Simulation summary

Calculations on monoclinic LaYMo2Si2C (space group Cm) with r2SCAN yield a second-order elastic constant C44 of 96.8 GPa, a second-order elastic constant C55 of 71.0 GPa, a second-order elastic constant C66 of 72.4 GPa, a second-order elastic constant C15 of 25.6 GPa, a second-order elastic constant C25 of -5.3 GPa and a second-order elastic constant C35 of -6.8 GPa.